First-principles data

r2SCAN meta-GGA gives Ga1 N4 P1 Zn2 (I-4, tetragonal) (remark: signs depend on the cell's orientation) a d14 coefficient of 3.4 pC/N, a d15 coefficient of -0.3 pC/N, a d31 coefficient of -0.5 pC/N and a d36 coefficient of 2.8 pC/N.